With ωB97X-D3(BJ), we obtain for gaseous GaMe(OH)2⁻ (doublet, anion of: dihydroxo(methyl)gallium) a lowest Hirshfeld spin population on one hydroxo ligand of 0.07 and a highest Hirshfeld spin population on one hydroxo ligand of 0.09.

Calculations on gaseous ZrF2(OH)2⁺ (doublet, cation of: difluorodihydroxozirconium) with ωB97X-D3(BJ) yield a lowest Hirshfeld spin population on one hydroxo ligand of 0.04 and a highest Hirshfeld spin population on one hydroxo ligand of 0.95.